Calculated properties

r2SCAN-D4//ωB97X-D3(BJ) predicts that the gas-phase dissociative ionization e⁻ + TiCl(NMe2) → TiCl + NMe2⁺ (rearranged) + 2 e⁻ (remark: not checked against measurements) has a thermochemical threshold energy at 0 K of 9.49 eV.

rev-vdW-DF2 gives the splitting of surface-bound CH$_{3}$OH into surface-bound CH$_{2}$OH and one H adatom on Mo(321) with C6H5C2H5 preadsorbed at an areal density of 1.2 nm⁻² (1.67 nm² cell, PhEt: ethylbenzene) (remark: this method missed its lab check on clean surfaces' barriers; the clean surface's cell may differ in width) an energy of the transition state less that on the clean surface, both relative to the gas of 0.13 eV.